DFT results

the reaction TiHI3* → TiI3* + H* on Al-terminated γ-TiAl(110)
functional: rev-vdW-DF2
TS Ti···H distance (bond cleavage): 2.97 angstrom
ν_imag of the transition state (magnitude, slab frozen): 18 cm⁻¹
transition-state net Bader charge of the adsorbate: -1.64 e
ZPE correction to the forward barrier: -0.04 eV